DFT results

crystal & symmetry & method & unscreened Drude plasma energy [eV] & lowest bulk plasmon energy [eV] & localised surface plasmon Q factor (−ε_1/ε_2) for 633 nm light & percentage of solar radiation absorbed by an opaque slab [%] & visible transmittance T_vis at a film thickness of 10 nm [%] & average interband dielectric loss factor ε″ over the 800–2500 nm band \\
\hline
SnNi21B20 & Pm-3m, no. 221 & r2SCAN meta-GGA & 2.27 & 11.65 & 0.34 & 45 & 35 & 35 \\